Calculated properties

Hf4CuZn intermetallic (P4/mmm, #123)
functional: MACE-MPA-0 (machine-learned potential)
formation energy: -0.17 eV per atom

Rh2Sn3 intermetallic (P63/mmc, #194)
functional: HSE
remark: doubtful: it includes the strain energy of another functional's geometry
formation energy: -0.54 eV per atom